Computed values

| Compound | System | Functional | Vertical ionization energy [eV] | Adiabatic ionization energy [eV] |
|---|---|---|---|---|
| gaseous C5Me5H | name: pentamethylcyclopentadiene | CCSD(T)//ωB97X-D3(BJ) | 7.53 | 7.29 |